Simulation summary

crystal & space group & functional & formation energy per atom [eV atom⁻¹] \\
\hline
AuCu3Sn4 & C2/m & PBEsol & -0.03 \\